DFT results

[PBEsol] Tl2MgH4 [#139] (remark: doubtful: the cell is unstable against strain in DFT): c11 = 49.49 GPa, c12 = 18.30 GPa, c13 = 12.85 GPa, c33 = 50.92 GPa, c44 = -18.91 GPa
[SevenNet-0 (machine-learned potential)] B2Al3N3P2 [R3m]: c11 = 112.4 GPa, c12 = 221.9 GPa, c13 = 98.03 GPa, c33 = 346.2 GPa, c44 = 44.25 GPa
[PET-OMat-S (machine-learned potential)] CrGa2 [#191]: c11 = 86.53 GPa, c12 = 105.0 GPa, c13 = 40.23 GPa, c33 = 110.1 GPa, c44 = 27.79 GPa
[PBEsol] Cd6InSb [#139]: c11 = 79.11 GPa, c12 = 23.84 GPa, c13 = 42.06 GPa, c33 = 109.4 GPa, c44 = -9.14 GPa
[PBEsol] CrMnF6 [R-3] (remark: doubtful: the cell is unstable against strain in DFT): c11 = -7.34 GPa, c12 = 60.92 GPa, c13 = 29.45 GPa, c33 = 108.8 GPa, c44 = -83.42 GPa
[MACE-MPA-0 (machine-learned potential)] RuNiPtGa [#216]: c11 = 186.3 GPa, c12 = 216.0 GPa, c44 = 64.78 GPa
[PET-OMAD-S (machine-learned potential)] lithium selenide (Li2Se) [#224] (remark: doubtful: the cell is unstable against strain in DFT): c11 = 14.64 GPa, c12 = 40.17 GPa, c44 = -12.65 GPa
[rVV10] magnesium chloride (MgCl2) [#225] (remark: doubtful: the cell is unstable against strain in DFT): c11 = 142.3 GPa, c12 = 7.40 GPa, c44 = -15.41 GPa